Computed values

[GGA-PBEsol] CoPt9Pd2 in P4/mmm, tetragonal, Ru(Co) center, 1-in-4 replacement (remark: not the ground state): DOS near EF (about ±0.4 eV) = 1.429 states/eV per atom, near-EF spin polarization = -10.22 %, maximum site-projected spin moment = 2.106 μB
[HISS] FePt2Ni(100) slab in I-4m2, tetragonal, d_slab = 7.4 Å (remark: doubtful: it includes the strain energy of another functional's geometry): surface formation energy = 1.78 J/m^2